Calculated properties

AlGa2InP4 (Cm, No. 8) by HSE06@PBE → calculated smallest direct gap 1.910 eV